[LDA] Y-Ir-Pd-Ga compound Y2Ir3PdGa4 (space group No. 115): density of states within about 0.4 eV of the Fermi level = 0.548 states/eV per atom